{"compound": "unsupported 6-cation-layer (001) slab cleaved from ferroelectric o-ZrO2 (Pca21)", "system": "polar direction [001], N substituting for lattice O (positive face) and adsorbed H⁺ (negative face), each at 1 per 27 Å² cell", "method": "r²SCAN+rVV10", "remark": "not checked against measurements", "cation-plane spacing d(1–2), numbered inwards from the face at the positive end of the polarisation [Å]": 2.211, "cation-plane spacing d(2–3), numbered inwards from the face at the positive end of the polarisation [Å]": 2.585, "cation-plane spacing d(3–4), numbered inwards from the face at the positive end of the polarisation [Å]": 2.522, "cation-plane spacing d(4–5), numbered inwards from the face at the positive end of the polarisation [Å]": 2.556, "cation-plane spacing d(5–6), numbered inwards from the face at the positive end of the polarisation [Å]": 2.509}
{"compound": "HfO2, orthorhombic Pbca, antipolar, V_O site fraction 3.12%, uncompensated", "system": "Hf32O62 supercell in its lowest-energy orientation, clamped to the -2% biaxially strained (111) plane of the polar phase", "method": "LDA", "remark": "not checked against measurements", "energy above the polar Pca2_1 film [meV per formula unit]": -26.4}
{"compound": "gas-phase dissociation Zn(iPr)⁺ → Zn⁺ + iPr", "method": "ωB97M-V//ωB97X-D3(BJ)", "remark": "not checked against measurements", "0 K dissociation energy [eV]": 2.93}
{"compound": "gaseous Hf(NH2)(NMe2)", "system": "name: amido(dimethylamido)hafnium", "method": "PBE0-D3(BJ)//ωB97X-D3(BJ)", "remark": "not checked against measurements; more diffuse functions might bind the anion more", "adiabatic electron affinity (EA_a) [eV]": 0.17, "anion VDE [eV]": 0.29}
{"compound": "InGaZnO4 (amorphous, quench rate = 270 K/ps)", "system": "O atom (bonded to 1 In and 2 Zn at 1.85 to 2.08 Å), defect-free, melt-quenched sample 2", "method": "LAK on r²SCAN geometries", "remark": "such values missed their lab check; a learned potential made the glass", "¹⁷O NMR quadrupolar coupling parameter C_Q [MHz]": 2.90}
{"compound": "non-crystalline In–Ga–Zn oxide with [In]:[Ga]:[Zn] = 1:2:1", "system": "Ga atom (bonded to 4 O; 2.84 Å from the defect) at an O vacancy (charge +2; the missing O was bonded to 1 In, 2 Ga and 1 Zn; nearest metals Ga at 2.4 Å, Zn at 2.5 Å, In at 2.5 Å, Ga at 2.8 Å and Ga at 3.6 Å)", "method": "r²SCAN", "remark": "not checked against measurements; a learned potential made the glass; without the cell's charged background, about 0.2 eV higher per unit of positive charge; with the core hole its sign may differ", "initial-state Ga 1s core-level binding energy shift relative to the Ga average in the defect-free film [eV]": -0.06, "initial-state Ga 1s core-level shift (CLS) from the same atom's binding energy in the pristine structure [eV]": 0.03}
{"compound": "bare (111) face of copper", "system": "reaction Hf(NMe2)4 → C8H23HfN4* + H* (by C-H scission; Hf(NMe2)4 = tetrakis(dimethylamido)hafnium) at a full inhibitor layer of pyrrole (bound by pyrrole → C4H4N* + ½ H2; 4.0 per nm²), less one molecule per cell,, 1.48 nm² periodic slab model", "method": "r²SCAN+rVV10", "q_Bader of the reacting C atom at the transition state [e]": 0.59, "q_Bader of the reacting H atom at the transition state [e]": -0.23}
{"compound": "Zr–O bond cleavage in the zirconium silicate cluster model Zr(OH)3–OSi(OH)3 by aqueous H2O2 with the reagent's O–O bond left intact", "system": "3 extra explicit H2O, [etchant] = 1 M, incoming ligand coordinates to the metal first", "method": "ωB97M-V/SMD//B3LYP-D4", "remark": "this method missed its lab check; the metal has fewer neighbors than in many solids, so may react far more easily than its film; the metal may hold too few waters; ωB97M-V's barriers on metals are below measured ones; forms with a further bridge, which can be much lower, were left out", "contribution of the gas-phase electronic energy to Δ‡G at T = 25 °C [kJ mol⁻¹]": 81.8, "implicit-solvent correction to the activation free energy at 25 °C [kJ mol⁻¹]": -33.0, "zero-point energy contribution to the Gibbs free energy of activation at 25 °C [kJ mol⁻¹]": -4.6, "thermal enthalpy contribution to the Gibbs free energy of activation at 25 °C [kJ mol⁻¹]": -3.0, "−TΔS‡ at 25 °C [kJ mol⁻¹]": 4.1}